First-principles data

With r²SCAN, we obtain for Ba3Mg2Au4Zn2 (space group P-3m1) an imaginary part of the interband dielectric function at 3 eV of 3.8 and an imaginary part of the interband dielectric function at 5 eV of 5.1. Calculations on the Pd-Pt-Au-Sn compound PdPtAuSn (space group I-4m2) with r²SCAN yield an imaginary part of the interband dielectric function at 0.5 eV of 55, an imaginary part of the interband dielectric function at 0.75 eV of 25, an imaginary part of the interband dielectric function at 1 eV of 14, an imaginary part of the interband dielectric function at 1.25 eV of 11, an imaginary part of the interband dielectric function at 1.5 eV of 10 and an imaginary part of the interband dielectric function at 2 eV of 13. Calculations on Ba<sub>4</sub>MnTa<sub>3</sub>O<sub>12</sub> (barium manganese tantalum oxide) (space group Im-3m) with r2SCAN+U yield an imaginary part of the interband dielectric function at 3 eV of 0.08 and an imaginary part of the interband dielectric function at 5 eV of 3.1. With r²SCAN, we obtain for SrAlSn3 (space group C2/m) an imaginary part of the interband dielectric function at 0.5 eV of 90, an imaginary part of the interband dielectric function at 0.75 eV of 60, an imaginary part of the interband dielectric function at 1 eV of 47, an imaginary part of the interband dielectric function at 1.25 eV of 34, an imaginary part of the interband dielectric function at 1.5 eV of 27 and an imaginary part of the interband dielectric function at 2 eV of 23. Calculations on Mg2NiPdGa4 (space group Amm2) with r²SCAN yield an imaginary part of the interband dielectric function at 0.5 eV of 80, an imaginary part of the interband dielectric function at 0.75 eV of 51, an imaginary part of the interband dielectric function at 1 eV of 33, an imaginary part of the interband dielectric function at 1.25 eV of 26, an imaginary part of the interband dielectric function at 1.5 eV of 20 and an imaginary part of the interband dielectric function at 2 eV of 14. Calculations on the Ag-Al compound Ag<sub>4</sub>Al<sub>3</sub> (space group C2/m) with r²SCAN yield an imaginary part of the interband dielectric function at 3 eV of 10 and an imaginary part of the interband dielectric function at 5 eV of 3.5. Calculations on Ba<sub>4</sub>SrTa<sub>3</sub>O<sub>12</sub> (barium strontium tantalum oxide) (space group Im-3m) with r²SCAN yield an imaginary part of the interband dielectric function at 3 eV of 0.05 and an imaginary part of the interband dielectric function at 5 eV of 5.1. Calculations on TaMoIr2 (space group I4/mmm) with r²SCAN yield an imaginary part of the interband dielectric function at 0.5 eV of 36, an imaginary part of the interband dielectric function at 0.75 eV of 20, an imaginary part of the interband dielectric function at 1 eV of 17, an imaginary part of the interband dielectric function at 1.25 eV of 17, an imaginary part of the interband dielectric function at 1.5 eV of 19 and an imaginary part of the interband dielectric function at 2 eV of 29.